DFT results

Crystal  Symmetry  measured  Theory  E_form [eV/atom]
O5S2Sm2Ti2  I4/mmm  -  vdW-DF-cx  -3.03
Heusler GaHfNi2  -  -  PBE+D3  -0.58
Br2LaS2Sb  P2_1/c  -  LAK  -1.52
rock-salt RbF  Fm-3m  formation enthalpy -132.8 kcal/mol (298 K)  HSE06+D3  -2.87
ytterbium hexaboride (YbB6)  Pm-3m  -  B3LYP  -0.47
beryllonite (NaBePO4)  P21/c  -  HSE06  -2.58
LaP12Ru4  Im-3  -  AM05  -0.78
Ba4Ga4Se12Sn  P-42_1c  -  PBEsol  -1.18
Cs2Ge3Se8Zn  P2_12_12_1  -  revPBE+D3  -0.61
BaLa2ZnO5  I4/mcm  -  r²SCAN0  -3.12
tetragonal BaTiO3  P4mm  formation enthalpy -3.4405 eV/atom (298 K)  HSE06  -3.23
baddeleyite-type hafnium(IV) oxide  -  formation enthalpy -1145 kJ/mol, or -3.956 eV/atom (monoclinic)  HSE06  -3.64